First-principles data

gaseous W(CO)3(NCMe), name: (acetonitrile)tricarbonyltungsten by ωB97M-V//ωB97X-D3(BJ) (remark: not checked against measurements) → AEA (anion rearranges) 2.11 eV
Hf [P6₃/mmc], Pt solute by optB86b-vdW on r²SCAN geometries (remark: the same calculation in r2SCAN missed its lab check on differences between solutes) → equilibrium activation energy for diffusion by the vacancy mechanism, relative to its most stable site 3.04 eV
adsorbed NbI₅ on the silicon-terminated (101̄2) surface of NbSi₂ already bearing 6.5 CH₃ per square nanometer, slab cell with a surface area of 1.53 nm² by rev-vdW-DF2 (remark: the surface itself rearranges; includes a transfer of charge that depends on the cell, and is probably overstated; may include a further rebuilding of the surface) → q_ads (Bader) -0.48 e, change in work function due to adsorption 1.21 eV, upper end of the adsorbate's harmonic vibrational spectrum 248 1/cm
diamond cubic Si [Fd-3m], I on Si's site, charge +2, 1 unpaired electron, no free-carrier scattering, 1e20 defects/cm³ by PBEsol (partly with r²SCAN force constants) + T-matrix and Boltzmann transport (remark: the same calculation in r2SCAN missed its lab check on dopants that give free carriers; leaves out scattering by the defect's spin or reorientation; from a small supercell, whose images affect the defect strongly) → lattice thermal conductivity κ_L at 300 K in the mass-only approximation for defect scattering 62.7 W m-1 K-1, lattice thermal conductivity at 300 K with defect scattering from force-constant changes only 61.9 W m-1 K-1